r²SCAN predicts that substitutional Ti (Si site) at the (110) twin boundary of NiSi in the MnP structure (1.47 solute atoms/nm²) has a shortest Ti-Ni distance of 2.42 Å, a shortest Ti-Si distance of 2.49 Å, a Bader charge of the Ti solute of 1.42 e and an expansion normal to the boundary, relative to the clean one of 0.03 Å.